clean (010)-oriented NiSi surface (Pnma convention, b shorter than a and c), surface Ni atom (bonded to 4 Si, and to C of the adsorbate; level with the adsorbate-free surface's top heavy atom) beside reacted CF2 (split into CF (on Ni and Si) and F (on Si)), areal coverage of 0.89 per square nanometer by r2SCAN ΔSCF on r2SCAN+rVV10 geometries (remark: its lab check passed, but had no case like this; the thin slab distorts; the surface is metastable, as it has a lower form; other products may be lower) → binding energy offset of the nickel 2p3/2 photoemission peak from the substrate's own peak -0.72 eV, Ni 2p3/2 initial-state shift vs. the substrate line -0.72 eV, Ni 2p3/2 core-level shift from the substrate line (final-state part only) 0.00 eV